Calculations on butanethiol adsorbed on non-crystalline Si₃N₄ with 4.3 surface NH₂ and 4.3 surface NH per square nanometer (1.16 nm² cell) with r²SCAN+rVV10 (remark: one patch of a glass that a learned potential made; the slab has a lower form) yield a closest approach of the molecule's H to any surface N atom of 2.03 Å, a closest approach of the molecule's S to any surface H atom of 2.50 Å and a net Bader charge of the adsorbed molecule of -0.04 e.